* tetragonal Ba2GdO3Br [P4/nmm]: r2SCAN meta-GGA mean electron effective mass 0.80 m_e
* triclinic silver cobalt fluoride Ag7CoF12 [P-1]: r²SCAN+U mean electron effective mass 1.70 m_e
* trigonal lead plutonium ruthenium oxide PbPuRuO6 [P-31c]: r2SCAN meta-GGA mean electron effective mass 17.00 m_e
* CsMnF4·2H2O [C2/c]: r²SCAN+U mean electron effective mass 28.00 m_e
* triclinic C21H14ClFO2 [P-1]: r²SCAN+rVV10 mean electron effective mass 16.00 m_e
* monoclinic lutetium chloride [C2/m]: r²SCAN+rVV10 mean electron effective mass 1.20 m_e
* orthorhombic barium aluminum nitride Ba3Al2N4 [Pnna]: r2SCAN meta-GGA mean electron effective mass 0.60 m_e
* thenardite-type silver sulfate: r2SCAN meta-GGA mean electron effective mass 0.48 m_e